cubic TaH2 (111) [Fm-3m] (20.8-Å-thick slab) was studied in HSE06 hybrid DFT, where its average DOS within approximately ±0.2 eV of the Fermi level equals 0.252 states/eV per atom.

Within GGA-PBEsol, a Pb atom occupying a Sn lattice site in stannite SnMnCu2Se4 (substituted fraction x = 1/4) is found to have an average DOS within approximately ±0.4 eV of the Fermi level of 0.298 states/eV per atom, a spin polarisation in the vicinity of the Fermi level of 28.42 %, a total magnetic moment per cell of 17.68 Bohr magnetons and a highest spin magnetic moment among all atomic sites of 3.938 Bohr magnetons.

Within HSE06 hybrid DFT, rhombohedral SnAg3Mg4 (11-20) [R-3m] (9.5-Å-thick slab) is found to have a theoretical energy band gap of 0.0 eV.

monoclinic ScAlNa2TeSe3 [C2/m] was studied in vdW-DF2, where its hole conductivity effective mass (directional harmonic mean) equals 0.336 m_0.

Within rMS-RPBEl, orthorhombic Ni2Cu2RhTa [Imm2] is found to have a formation enthalpy of -0.2 eV/atom.

trigonal In4Cu5Ni3 (10-10) [P-3m1] (11.1-Å-thick slab) was studied in GGA-PBEsol, where its average DOS within approximately ±0.2 eV of the Fermi level equals 0.505 states/eV per atom.

A neutral Pd vacancy (next to 4 Cr and 8 Pd) in tetragonal Pd6CrMg [P4/mmm] (supercell of 32 atoms) was studied in r2SCAN meta-GGA, where its average nearest-neighbor outward relaxation at the defect site equals -0.052 Å and its maximum host-atom displacement equals 0.076 Å.

Neutral antisite Ni on the Ge sublattice in tetragonal NiLaGeN [P4/nmm] (supercell of 32 atoms) was studied in DFT-LDA, where its average DOS within approximately ±0.4 eV of the Fermi level equals 0.498 states/eV per atom.

Within HSE06 hybrid DFT, tetragonal Ga2Ca4N (110) [I4_1/amd] (8.4-Å-thick slab) (remark: doubtful: it includes the strain energy of another functional's geometry) is found to have an E_surf of 0.9 J/m2.

Within TASK, orthorhombic Al4GaPAs4 [Imm2] is found to have a theoretical smallest direct gap of 2.537 eV.

tetragonal ScGeSe (100) [P4/nmm] (11.0-Å-thick slab) was studied in PET-OMat-S (machine-learned potential), where its E_surf equals 1.0 J/m2.

Within HSE06 hybrid DFT, a neutral Au vacancy (next to 4 Ag and 8 Au) in tetragonal AgAu6V [P4/mmm] (supercell of 32 atoms) (remark: doubtful: the cells may be in different spin or electronic states, so their differences needn't come from the stated change) is found to have an average DOS within approximately ±0.4 eV of the Fermi level of 0.311 states/eV per atom and a highest spin magnetic moment among all atomic sites of 2.667 Bohr magnetons.